{"compound": "monoclinic Ru3PtZn", "space_group": "C2/c", "method": "r²SCAN+SOC", "electronic DOS in a window of about ±0.4 eV centered on the Fermi energy [states/eV per atom]": 0.906}
{"compound": "AlNbO4", "space_group": "I41md", "method": "SevenNet-0 (machine-learned potential)", "bulk modulus K [GPa]": 207}
{"compound": "TiTa6W5", "space_group": "Immm", "system": "neutral Ti-on-Ta antisite (next to 1 Ti and 7 W), 24-atom cell, from the pure elements", "method": "rev-vdW-DF2", "remark": "doubtful: it includes the strain energy of another functional's geometry", "formation energy E_f [eV]": 0.3}
{"compound": "tetragonal Ba2AuInO4", "space_group": "P4/mmm", "system": "neutral In on the Au site (In_Au), 32-atom cell, from the pure elements", "method": "r2SCAN", "formation energy E_f [eV]": 0.9}